RPBE//r2SCAN+rVV10 predicts that the reaction NH3(g) → NH2* + H* (dissociative adsorption) at neighbouring atoms of two dimers in one row (bare Ge and bare Ge) on clean Si(001)-(2×1) (surface cell area 2.36 nm²) (remark: not checked against measurements; a state with two lone dangling bonds may have a lower, spin-polarized form) has an energy of the product relative to the separated reactants of -0.15 eV.
r2SCAN+rVV10//rev-vdW-DF2 gives the reaction CH2N(CH2)CH2C(CH2)O* → CH2C(CH2)O* + CH2NCH2* on Cu(111) (remark: not checked against measurements) a reaction energy relative to isolated adsorbed species, without coadsorbate interactions of -0.34 eV.
r2SCAN+rVV10//rev-vdW-DF2 predicts that H atom transfer from adsorbed CH3CH to the Al-terminated θ-CuAl2(001) surface, leaving CH3C* (remark: not checked against measurements) has a reaction energy relative to isolated adsorbed species, without coadsorbate interactions of 0.56 eV.
optB88-vdW//rev-vdW-DF2 gives H loss from cyclo[C(CCH2)CHCH(O)CHCH]* to the surface, giving cyclo[C(CCH)CHCH(O)CHCH]* + H*, on Ru(10-11) (remark: not checked against measurements) a reaction energy relative to isolated adsorbed species, without coadsorbate interactions of -0.28 eV.